{"compound": "antipolar orthorhombic (Pbca) HfO2 with Ba on 6.25% of the cation sites and Nb on 12.5% of the cation sites", "system": "stress-free, one quasi-random Hf26Nb4Ba2O64 cell", "method": "r2SCAN+rVV10", "Q_Bader(Nb), mean [e]": 2.86, "Q_Bader(Hf), mean [e]": 2.73, "Q_Bader(Ba), mean [e]": 1.53, "Q_Bader(O), mean [e]": -1.33}
{"compound": "t-phase Hf0.5Zr0.5O2 (space group P42/nmc) with 6.25 cation% Sr and 12.5 cation% Nb", "system": "fully relaxed, single Hf13Zr13Nb4Sr2O64 SQS", "method": "r2SCAN+rVV10", "remark": "the tetragonal cell is distorted, and is tetragonal only on average", "Q_Bader(Nb), mean [e]": 2.86, "Q_Bader(Hf), mean [e]": 2.73, "Q_Bader(Zr), mean [e]": 2.69, "Q_Bader(Sr), mean [e]": 1.60, "Q_Bader(O), mean [e]": -1.33}